alpha-quartz silicon dioxide (P3₂21), complex of interstitial Cu and Si-site Zr, charge +1, atom: O with 1 Si at 1.63 Å, 1 Zr at 2.00 Å and 1 Cu at 2.04 Å, 2.0 Å from the defect by r2SCAN ΔSCF (remark: such values missed their lab check) -> O 1s core-level binding energy shift from the defect-free crystal 0.49 eV, initial-state contribution to the O 1s core-level shift relative to the perfect crystal 1.33 eV, final-state contribution to the O 1s core-level shift relative to the perfect crystal -0.84 eV
amorphous-phase In₂O₃, O atom (of a hydroxyl; neighbours In at 2.24 Å (which has 5 O), In at 2.33 Å (6 O), In at 2.34 Å (6 O); H at 0.971 Å; 0.97 Å from the defect) at interstitial H (charge -1; as a hydroxyl; nearest metals In at 2.5 Å, In at 2.6 Å, In at 2.6 Å, In at 2.7 Å and In at 3.0 Å) by LAK ΔSCF on r2SCAN geometries (remark: a learned potential made the glass; it may ionize in a larger cell; metals trap two of the electrons, and in HSE06 such forms are almost never as stable as charge +1; includes a lasting rearrangement of the glass; without the cell's charged background, about 0.2 eV higher per unit of positive charge) -> oxygen 1s core-level binding energy minus its mean value in the film without defects 1.78 eV
OH-covered β-Ga₂O₃(010) (terminal hydroxyl density 5.8 nm⁻², bridging hydroxyl density 5.8 nm⁻²), O atom (in HO2; bonded to H and O) of the adsorbed product of the step OH* + H2O2 → OOH* + H2O, adsorbed at an areal density of 0.73/nm² by r2SCAN ΔSCF on r2SCAN+rVV10 geometries (remark: not checked against measurements; the product may have lower forms; less sure, as electrons probably drifted into a level that the hole pulls down) -> shift in oxygen 1s binding energy from that of oxygen bonded to hydrogen and oxygen in H₂O₂ vapor -2.13 eV, final-state (core-hole screening) contribution to ΔE_B(O 1s), ref. O bonded to H and O in gaseous H₂O₂ -2.19 eV
SiO₂/Si(001) interface, O atom (bonded to 2 Si at 1.62 Å with an angle of 128°; 3.6 Å from the defect's centre; 2.8 Å into the amorphous SiO2 from the interface) at a Si dangling bond (backed by three Si, a model of the Pb1 centre) with Al in place of the Si (charge 0; 0.8 Å into the Si from the interface) in a stack by HSE06 ΔSCF (remark: atoms' shifts narrowly missed their lab check; one small model of the interface) -> defect-induced shift in the O 1s binding energy of the same atom 0.09 eV
bare Mo(110) surface, O atom (bonded to C) of intact adsorbed Co(CO)3(NO), adsorbed at an areal density of 0.89/nm² by r2SCAN ΔSCF on r2SCAN+rVV10 geometries (remark: not checked against measurements; a charge-transfer final state, so the main line may lie higher) -> O 1s binding energy shift relative to O bonded to C in gas-phase Co(CO)₃(NO) (work function of the adsorbate-free surface added) -3.02 eV, O 1s BE shift due to final-state effects, referenced to O bound to C in Co(CO)₃(NO) vapor (WF of the adsorbate-free surface added to the BE) -2.41 eV
(2×1)-reconstructed Si(100) surface with each dimer atom capped by one F, O atom (in CH2O2; bonded to H and C) of reacted HCOOH (inserted into a surface Si-Si bond), adsorbed at an areal density of 0.85/nm² by r2SCAN ΔSCF on r2SCAN+rVV10 geometries (remark: not checked against measurements; other products may be lower) -> binding-energy shift ΔE_b of the O 1s photoemission peak, taking O attached to both H and C in gas-phase HCOOH as zero -1.42 eV, initial-state contribution to the O 1s XPS shift relative to O bonded to H and C in the isolated HCOOH molecule 0.83 eV, final-state screening contribution to the O 1s XPS shift with respect to O bonded to H and C in gas-phase HCOOH -2.25 eV
amorphous InGaZnO_x (In/Ga/Zn molar ratio 3/1/1), O atom (of a hydroxyl; neighbours In at 2.18 Å (which has 6 O), In at 2.23 Å (5 O), In at 2.32 Å (5 O); H at 0.998 Å; 1.0 Å from the defect) at interstitial H (charge +1; as a hydroxyl; nearest metals In at 2.6 Å, Ga at 2.7 Å, In at 2.7 Å, In at 2.9 Å and In at 3.0 Å) by LAK ΔSCF on r2SCAN geometries (remark: a learned potential made the glass; without the cell's charged background, about 0.2 eV higher per unit of positive charge) -> oxygen 1s core-level binding energy minus its mean value in the film without defects 1.84 eV
InGaZnO₄ quenched into the amorphous state at 270 K ps⁻¹, O atom (neighbours Zn at 2.03 Å (which has 5 O), In at 2.05 Å (6 O), In at 2.14 Å (4 O); 3.57 Å from the defect) at an O vacancy with one H 3.0 Å away (charge -1; as H on metal; the missing O was bonded to 1 In, 1 Ga and 1 Zn; the metals nearest to the vacant site are Zn at 1.6 Å, In at 2.0 Å, Ga at 2.5 Å, Zn at 3.1 Å and Zn at 3.5 Å) by LAK ΔSCF on r2SCAN geometries (remark: not checked against measurements; a learned potential made the glass; it may ionize in a larger cell; metals trap two of the electrons, and in HSE06 such forms are almost never as stable as charge +1; includes a lasting rearrangement of the glass; without the cell's charged background, about 0.2 eV higher per unit of positive charge) -> oxygen 1s core-level binding energy minus its mean value in the film without defects -1.54 eV
amorphous In-Zn oxide (In:Zn = 5:1), O atom (neighbours In at 2.08 Å (which has 5 O), Zn at 2.11 Å (4 O), In at 2.20 Å (5 O), In at 2.36 Å (6 O); 2.85 Å from the defect) at an O vacancy (charge 0; the missing O was bonded to 2 In and 1 Zn; nearest metals Zn at 1.7 Å, In at 2.1 Å, In at 2.5 Å, Zn at 2.7 Å and In at 3.0 Å) by LAK ΔSCF on r2SCAN geometries (remark: not checked against measurements; a learned potential made the glass; it may ionize in a larger cell) -> oxygen 1s core-level binding energy minus its mean value in the film without defects 0.25 eV
monoclinic zirconium oxide, complex of Zr-site Ga and Zr-site Al, charge -2, atom: O with 1 Al at 1.92 Å and 2 Zr at 2.13 to 2.17 Å, 1.9 Å from the defect by HSE06 ΔSCF on r2SCAN geometries (remark: such values missed their lab check) -> ΔE_B(O 1s) relative to the same site in the perfect lattice -0.97 eV, O 1s XPS chemical shift vs. the mean of all oxygen sites in the defect-free crystal -0.72 eV
amorphous Ga-Zn oxide (Ga:Zn = 1:5), hydroxyl's O at an O vacancy holding two H (charge +2) by HSE06 ΔSCF on r2SCAN geometries (remark: a learned potential made the glass; without the cell's charged background, about 0.2 eV higher per unit of positive charge; some sites include a lasting rearrangement of the glass) -> average O 1s chemical shift from the mean oxygen binding energy in the defect-free film (7 sites) 1.69 eV, O 1s BE shift vs. the defect-free film's O mean (lowest of 7 sites) 1.12 eV, maximum ΔE_B(O 1s) over 7 sites, referenced to the mean for O in the defect-free film 2.19 eV
amorphous InGaZnO_x (In/Ga/Zn molar ratio 5/1/6), O atom (neighbours Zn at 1.90 Å (which has 3 O), Zn at 1.91 Å (3 O), Zn at 1.98 Å (5 O), In at 2.23 Å (5 O); 3.08 Å from the defect) at an O vacancy (charge +2; the missing O was bonded to 4 Zn; nearest metals Zn at 2.5 Å, Zn at 2.6 Å, Zn at 2.6 Å, Zn at 2.9 Å and Zn at 3.0 Å) by r2SCAN ΔSCF (remark: not checked against measurements; a learned potential made the glass; without the cell's charged background, about 0.2 eV higher per unit of positive charge) -> oxygen 1s core-level binding energy minus its mean value in the film without defects 0.61 eV
hydroxylated monoclinic HfO2(-111), with 2.3 terminal OH, 2.3 bridging OH and 2.3 H2O per nm², O atom (bonded to C; accepting 2 H bonds from O) of intact adsorbed hexafluoroacetylacetone (enol), coverage 0.76 per nm² by HSE06 ΔSCF on r2SCAN+rVV10 geometries (remark: not checked against measurements; at best metastable, as a reacted form is lower; a bond of the surface opens) -> core-level O 1s binding-energy shift relative to O bonded to C in gaseous Hhfac -2.60 eV
hydroxylated wurtzite ZnO(10-10), with 3.0 terminal OH, 3.0 bridging OH and 3.0 H2O per nm², O atom (in C5HF6O2; bonded to C) of reacted hexafluoroacetylacetone (enol) (split into C5HF6O2 (on Zn) and H (on O)), coverage 0.75 per nm² by PBEsol ΔSCF on r2SCAN+rVV10 geometries (remark: not checked against measurements; other products may be lower) -> core-level O 1s binding-energy shift relative to O bonded to C in gaseous Hhfac -2.42 eV
ZrSiO₄ (zirconium orthosilicate) (I4₁/amd), complex of interstitial H and a vacancy on the O sublattice, charge +1, atom: O with 1 Si at 1.63 Å and 2 Zr at 2.04 to 2.29 Å, 4.2 Å from the defect by PBEsol ΔSCF on r2SCAN geometries (remark: such values missed their lab check; the H fills the vacancy) -> O 1s core-level binding energy shift from the defect-free crystal 0.57 eV
amorphous In-Zn oxide (In:Zn = 1:5), O atom (neighbours Zn at 1.97 Å (which has 4 O), Zn at 2.01 Å (5 O), Zn at 2.01 Å (4 O), In at 2.21 Å (5 O)), defect-free, quenched sample 4 by LAK ΔSCF on r2SCAN geometries (remark: not checked against measurements; a learned potential made the glass) -> oxygen 1s core-level binding energy minus its mean value in the film without defects -0.01 eV
amorphous InGaZnO_x (In/Ga/Zn molar ratio 10/1/1), O atom (neighbours Ga at 1.88 Å (which has 4 O), In at 2.05 Å (5 O), In at 2.14 Å (3 O); 2.66 Å from the defect) at an O vacancy with one H 2.3 Å away (charge -1; as H on metal; the missing O was bonded to 3 In; the metals nearest to the vacant site are In at 1.5 Å, In at 1.9 Å, In at 2.3 Å, In at 3.1 Å and In at 3.5 Å) by LAK ΔSCF on r2SCAN geometries (remark: not checked against measurements; a learned potential made the glass; it may ionize in a larger cell; metals trap two of the electrons, and in HSE06 such forms are almost never as stable as charge +1; without the cell's charged background, about 0.2 eV higher per unit of positive charge) -> oxygen 1s core-level binding energy minus its mean value in the film without defects 0.54 eV
amorphous ternary oxide containing gallium and zinc in a mole ratio of 1 to 1, O atom (neighbours Ga at 1.83 Å (which has 4 O), Zn at 1.94 Å (4 O), Zn at 2.01 Å (5 O); 1.5 Å from the defect) at an O vacancy (charge +2; the missing O was bonded to 4 Zn; nearest metals Zn at 1.8 Å, Zn at 2.1 Å, Zn at 2.4 Å, Zn at 2.5 Å and Ga at 3.0 Å) by HSE06 ΔSCF on r2SCAN geometries (remark: not checked against measurements; a learned potential made the glass; without the cell's charged background, about 0.2 eV higher per unit of positive charge) -> oxygen 1s core-level binding energy minus its mean value in the film without defects -0.15 eV
amorphous InGaZnO_x (In/Ga/Zn molar ratio 1/3/6), O atom (neighbours Zn at 1.85 Å (which has 3 O), Zn at 2.03 Å (4 O), Zn at 2.07 Å (4 O), In at 2.18 Å (5 O)), defect-free quenched configuration #8 by r2SCAN ΔSCF (remark: not checked against measurements; a learned potential made the glass) -> oxygen 1s core-level binding energy minus its mean value in the film without defects -0.01 eV
layer of (100)-oriented o-Hf₀.₅Zr₀.₅O₂ with an amorphous SiO₂ underlayer, O atom (bonded to 1 Si at 1.62 Å, 1 Zr at 2.17 Å and 1 Hf at 2.45 Å; 2.9 Å from the defect's centre; 0.2 Å into the amorphous SiO2 from the interface) at an O vacancy with added Cl (charge +1; 0.6 Å into the orthorhombic Hf0.5Zr0.5O2 from the interface) in a stack by PBEsol ΔSCF on HSE06 geometries (remark: atoms' shifts narrowly missed their lab check; one small model of the interface; the alloy is an ordered stand-in; includes this model's interface dipole) -> O 1s core-level shift vs. the average line in pristine orthorhombic Hf₀.₅Zr₀.₅O₂ 0.77 eV, initial-state contribution to the O 1s core-level shift, referenced to the mean line in defect-free orthorhombic Hf₀.₅Zr₀.₅O₂ 0.16 eV, total minus initial-state O 1s binding-energy shift, both referenced to the average inside orthorhombic Hf₀.₅Zr₀.₅O₂ without the defect 0.61 eV
Al2O3 on 4H-SiC(0001), O atom (bonded to 3 Al at 1.78 to 1.85 Å; 3.2 Å from the defect's centre; 2.7 Å into the amorphous Al2O3 from the interface at the Si face (0001) of 4H-SiC) at an O vacancy (charge +2; 2.9 Å into the amorphous Al2O3 from the interface at the Si face (0001) of 4H-SiC) in a stack by r2SCAN ΔSCF on HSE06 geometries (remark: atoms' shifts narrowly missed their lab check; one small model of the interface; includes a wider rearrangement of the stack; atoms move off their sites) -> O 1s binding energy shift relative to the average inside the defect-free amorphous Al₂O₃ -0.23 eV
rhombohedral LaAlO3 (R-3c), Hf on Al's site, charge +1, atom: O with 1 Al at 1.85 Å, 1 Hf at 2.02 Å and 4 La at 2.53 to 3.01 Å, 2.0 Å from the defect by PBEsol ΔSCF on r2SCAN geometries (remark: such values missed their lab check) -> O 1s core-level binding energy shift from the defect-free crystal 0.38 eV
amorphous ternary oxide containing indium and gallium in a mole ratio of 2 to 1, O atom (neighbours Ga at 1.90 Å (which has 5 O), Ga at 2.01 Å (5 O), In at 2.10 Å (6 O), In at 2.33 Å (6 O)), defect-free quenched configuration #8 by r2SCAN ΔSCF (remark: not checked against measurements; a learned potential made the glass) -> oxygen 1s core-level binding energy minus its mean value in the film without defects 0.40 eV
monoclinic HfO2(010) between W(110) electrodes, O atom (bonded to 3 Hf at 2.07 to 2.16 Å; 4.0 Å from the defect's centre; 4.4 Å into the monoclinic HfO2(010) from the electrode's outer plane) at C on O's site (1.4 Å outside the electrode's outer plane) in a stack by LAK ΔSCF on r2SCAN geometries (remark: atoms' shifts narrowly missed their lab check; one small model of the interface; atoms move off their sites) -> defect-induced shift in the O 1s binding energy of the same atom -0.11 eV
amorphous SiO₂ with a monoclinic HfO₂(001) overlayer, O atom (bonded to 3 Hf at 2.01 to 2.09 Å; 2.4 Å from the defect's centre; 3.3 Å into the monoclinic HfO2 from the interface) at an O vacancy (charge 0; 2.5 Å into the monoclinic HfO2 from the interface) in a stack by r2SCAN ΔSCF on HSE06 geometries (remark: atoms' shifts narrowly missed their lab check; one small model of the interface) -> ΔE_B(O 1s) relative to the average inside defect-free monoclinic HfO₂ -0.23 eV
La₂O₃(0001) (hexagonal phase, clean surface), surface O atom (bonded to 3 La, and to Si of the adsorbate; 0.6 Å above the adsorbate-free surface's top heavy atom) beside reacted SiHCl3 (split into Cl2HSi (on La and O) and Cl (on La)), adsorbed at an areal density of 0.83/nm² by r2SCAN ΔSCF on r2SCAN+rVV10 geometries (remark: its lab check passed, but had no case like this; the substrate's O line converged slowly; other products may be lower; a little less sure, as it converged slowly) -> XPS chemical shift of O 1s from the substrate component 2.62 eV, final-state (screening) contribution to the O 1s binding energy shift from the substrate line 0.98 eV
amorphous ternary oxide containing gallium and zinc in a mole ratio of 2 to 1, O atom (neighbours Ga at 1.82 Å (which has 4 O), Ga at 1.84 Å (4 O), Zn at 2.05 Å (4 O)), defect-free quenched configuration #4 by HSE06 ΔSCF on r2SCAN geometries (remark: not checked against measurements; a learned potential made the glass) -> oxygen 1s core-level binding energy minus its mean value in the film without defects -0.09 eV
amorphous ternary oxide containing gallium and zinc in a mole ratio of 1 to 2, O atom (neighbours Ga at 1.84 Å (which has 4 O), Zn at 1.89 Å (4 O), Zn at 1.92 Å (4 O); H at 2.26 Å; 2.26 Å from the defect) at interstitial H (charge -1; as H on metal; nearest metals Ga at 1.5 Å, Ga at 2.6 Å, Zn at 2.9 Å, Zn at 3.0 Å and Ga at 3.1 Å) by LAK ΔSCF on r2SCAN geometries (remark: not checked against measurements; a learned potential made the glass; usually not the lowest form at this charge; includes a lasting rearrangement of the glass; without the cell's charged background, about 0.2 eV higher per unit of positive charge) -> oxygen 1s core-level binding energy minus its mean value in the film without defects -0.45 eV
amorphous ternary oxide containing indium and gallium in a mole ratio of 1 to 2, O atom (neighbours Ga at 1.90 Å (which has 5 O), In at 2.12 Å (5 O), In at 2.14 Å (5 O); 2.47 Å from the defect) at interstitial H (charge -1; as H on metal; nearest metals Ga at 1.6 Å, In at 2.1 Å, Ga at 2.8 Å, Ga at 2.8 Å and Ga at 2.8 Å) by LAK ΔSCF on r2SCAN geometries (remark: not checked against measurements; a learned potential made the glass; usually not the lowest form at this charge; without the cell's charged background, about 0.2 eV higher per unit of positive charge) -> oxygen 1s core-level binding energy minus its mean value in the film without defects -0.75 eV
amorphous InGaZnO_x (In/Ga/Zn molar ratio 2/1/3), O atom (of a hydroxyl; neighbours Ga at 1.98 Å (which has 4 O), Zn at 2.25 Å (5 O), In at 2.29 Å (6 O); H at 0.975 Å; 0.97 Å from the defect) at interstitial H (charge +1; as a hydroxyl; nearest metals Ga at 2.4 Å, Zn at 2.6 Å, Zn at 2.7 Å, In at 2.7 Å and Ga at 3.0 Å) by r2SCAN ΔSCF (remark: a learned potential made the glass; without the cell's charged background, about 0.2 eV higher per unit of positive charge) -> oxygen 1s core-level binding energy minus its mean value in the film without defects 1.83 eV
hydroxylated (0001) surface of α-Al₂O₃ with a bridging OH density of 15.3 nm⁻², O atom (in C2CoO2; bonded to C; one of 2 alike) of the adsorbed product of the step O-H* + CoCp(CO)2 → O-Co(CO)2* + CpH, adsorbed at an areal density of 0.73/nm² by HSE06 ΔSCF on r2SCAN+rVV10 geometries (remark: not checked against measurements; the product may have lower forms; less sure, as electrons probably drifted into a level that the hole pulls down) -> core-level O 1s binding-energy shift (relative to O bonded to C in gaseous CoCp(CO)2) -1.06 eV
1L WSe₂ covered by amorphous HfO₂, O atom (bonded to 4 Hf at 2.13 to 2.35 Å; 2.1 Å from the defect's centre; 6.3 Å into the amorphous HfO2 from the interface) at an O vacancy (charge +2; 4.2 Å into the amorphous HfO2 from the interface) in a stack by r2SCAN ΔSCF on HSE06+D3(BJ) geometries (remark: atoms' shifts narrowly missed their lab check; one small model of the interface; atoms move off their sites) -> O 1s binding energy shift relative to the average inside the defect-free amorphous HfO₂ 0.53 eV